Computed values

Sr4Pd4SbAs3 (Imm2); DFT-PBEsol; bulk modulus: 69 GPa